Calculated properties

formula; system; method; remark; result
gaseous MoOCl(NEtMe); name: chloro(ethylmethylamido)oxomolybdenum; G0W0@ωB97X-D3(BJ)//ωB97X-D3(BJ); "not checked against measurements; a ground state's spin is unsure"; "ionization energy of occupied level 1, counted from the highest, degenerate levels grouped 7.9 eV; ionization energy of occupied level 2, counted from the highest, degenerate levels grouped 8.7 eV; ionization energy of occupied level 3, counted from the highest, degenerate levels grouped 9.5 eV; ionization energy of occupied level 4, counted from the highest, degenerate levels grouped 10.1 eV; ionization energy of occupied level 5, counted from the highest, degenerate levels grouped 11.2 eV; ionization energy of occupied level 6, counted from the highest, degenerate levels grouped 11.3 eV"
gaseous SnMe3(OSiH3); name: trimethyl(siloxo)tin; G0W0@ωB97X-D3(BJ)//ωB97X-D3(BJ); -; ionization energy of occupied level 1, counted from the highest, degenerate levels grouped 10.2 eV
gaseous Sn(OEt); name: ethoxotin; G0W0@ωB97X-D3(BJ)//ωB97X-D3(BJ); not checked against measurements; "ionization energy of occupied level 1, counted from the highest, degenerate levels grouped 6.7 eV; ionization energy of occupied level 2, counted from the highest, degenerate levels grouped 9.9 eV; ionization energy of occupied level 3, counted from the highest, degenerate levels grouped 10.2 eV; ionization energy of occupied level 4, counted from the highest, degenerate levels grouped 10.2 eV; ionization energy of occupied level 5, counted from the highest, degenerate levels grouped 11.9 eV; ionization energy of occupied level 6, counted from the highest, degenerate levels grouped 12.4 eV"
gaseous Ti(OEt)3; name: triethoxotitanium; G0W0@ωB97X-D3(BJ)//ωB97X-D3(BJ); not checked against measurements; "ionization energy of occupied level 1, counted from the highest, degenerate levels grouped 7.0 eV; ionization energy of occupied level 2, counted from the highest, degenerate levels grouped 9.8 eV; ionization energy of occupied level 3, counted from the highest, degenerate levels grouped 10.2 eV; ionization energy of occupied level 4, counted from the highest, degenerate levels grouped 10.6 eV; ionization energy of occupied level 5, counted from the highest, degenerate levels grouped 13.2 eV; ionization energy of occupied level 6, counted from the highest, degenerate levels grouped 13.6 eV"
gaseous NbO2F; name: fluorodioxoniobium; G0W0@ωB97X-D3(BJ)//ωB97X-D3(BJ); not checked against measurements; "ionization energy of occupied level 1, counted from the highest, degenerate levels grouped 11.2 eV; ionization energy of occupied level 2, counted from the highest, degenerate levels grouped 12.0 eV; ionization energy of occupied level 3, counted from the highest, degenerate levels grouped 12.4 eV; ionization energy of occupied level 4, counted from the highest, degenerate levels grouped 12.9 eV; ionization energy of occupied level 5, counted from the highest, degenerate levels grouped 13.5 eV; ionization energy of occupied level 6, counted from the highest, degenerate levels grouped 13.8 eV"
gaseous ReF6; name: rhenium hexafluoride; G0W0@ωB97X-D3(BJ)//ωB97X-D3(BJ); not checked against measurements; "ionization energy of occupied level 1, counted from the highest, degenerate levels grouped 11.2 eV; ionization energy of occupied level 2, counted from the highest, degenerate levels grouped 15.4 eV; ionization energy of occupied level 3, counted from the highest, degenerate levels grouped 15.7 eV; ionization energy of occupied level 4, counted from the highest, degenerate levels grouped 16.1 eV; ionization energy of occupied level 5, counted from the highest, degenerate levels grouped 16.4 eV; ionization energy of occupied level 6, counted from the highest, degenerate levels grouped 17.2 eV"
gaseous GaMe(NH3); name: ammine(methyl)gallium; G0W0@ωB97X-D3(BJ)//ωB97X-D3(BJ); -; ionization energy of occupied level 1, counted from the highest, degenerate levels grouped 7.0 eV
gaseous C2H3; name: vinyl radical; G0W0@ωB97X-D3(BJ)//ωB97X-D3(BJ); not checked against measurements; "ionization energy of occupied level 1, counted from the highest, degenerate levels grouped 9.8 eV; ionization energy of occupied level 2, counted from the highest, degenerate levels grouped 10.8 eV; ionization energy of occupied level 3, counted from the highest, degenerate levels grouped 11.1 eV; ionization energy of occupied level 4, counted from the highest, degenerate levels grouped 14.9 eV; ionization energy of occupied level 5, counted from the highest, degenerate levels grouped 15.4 eV; ionization energy of occupied level 6, counted from the highest, degenerate levels grouped 15.8 eV"